[GGA-PBEsol] trigonal zirconium tin carbide ZrSnC2 (P3m1, no. 156): static dielectric constant = 20.1